Calculated properties

Formula	Case	Method	Remark	Result
bare Co(0001)	As atom (bonded to 3 H, and to Co of the surface) of intact adsorbed AsH3, coverage 1.19 per nm²	RPBE ΔSCF on r2SCAN+rVV10 geometries	its lab check passed, but had no case like this; its calibration, in a metal, may not carry over; at best metastable, as a reacted form is lower	As 3d5/2 BE (vs. EF, one-point calibration to experiment) 42.44 eV
aminated monoclinic HfO2(001), with 3.8 bridging NH2 and 3.8 bridging OH per nm²	As atom (bonded to 3 H, and to Hf of the surface) of intact adsorbed AsH3, coverage 0.95 per nm²	PBEsol ΔSCF on r2SCAN+rVV10 geometries	its lab check passed, but had no case like this; the surface is metastable, as it has a lower form; its calibration, in a metal, may not carry over	As 3d5/2 binding energy (referenced to the vacuum level of the adsorbate-free surface, calibrated to one measured line) 47.71 eV